DFT results

Compound & Space group & System & Functional & Remark & Result \\
\hline
BaTeO4 & P21/c & (001) surface, 20.3 Å film & r2SCAN & - & calculated band gap 3.08 eV \\
(001) Mg8AuAl2 surface & Immm & 14.3 Å thick film & rev-vdW-DF2 & doubtful: it includes the strain energy of another functional's geometry & surface energy 0.70 J/m² \\
(100) orthorhombic CdSnO3 surface & - & 8.4 Å thick film & r2SCAN & - & ionization energy 6.68 eV \\
Y3CuO6 & P-1 & - & SevenNet-l3i5 (machine-learned potential) & - & formation energy -2.78 eV per atom \\
Ge6S3SeTe2 & Pm & neutral Ge vacancy (site 5 of 6), vs. pure elements, 24 atoms/cell & r2SCAN & doubtful: it includes the strain energy of another functional's geometry & formation energy -0.19 eV \\
Sc6Si2Te3Se & P-1 & neutral Sc-on-Si antisite, vs. pure elements, 36 atoms/cell & MACE-MPA-0 (machine-learned potential) & doubtful: the cell, or its vacuum, may be too small for this result & formation energy 3.60 eV \\
(11-20) ZnPbF6 surface & R-3 & 13.1 Å thick film & HISS+SOC & - & ionization energy 11.57 eV \\
Al4PAs2Sb & Amm2 & substitutional N impurity at the As site, 1 out of 12 & r2SCAN & - & substitution energy 0.23 eV \\